* hexagonal CePdP in P63/mmc, No. 194: r²SCAN+rVV10 crystallographic density Dx 7.59 g/cm³, energy above the lowest-energy combination of other phases -73 meV/atom, atomization energy per atom 5.48 eV per atom, density of states at the Fermi level 0.34 per eV per atom